Within HSE, trigonal AgF<sub>6</sub>GeRb (space group P312) is found to have a calculated band gap of 5.00 eV.